Q: What does HSE06-D3(BJ)//r2SCAN+rVV10 give for the reaction O-InMe2* + tBuOH → O-InMe(OtBu)* + CH4 (co-reactant's ligand exchange; following O-H* + InMe3 → O-InMe2* + CH4; the grafted In is bonded to one O and one OH of the surface) on (101)-oriented alpha-cristobalite SiO2 with a silanol number of 4.9 OH/nm2 (all single silanols) (A_cell = 1.63 nm²)?
A: The lowest unoccupied level of the slab (after the step, with any gaseous product gone, relative to vacuum) is -1.18 eV.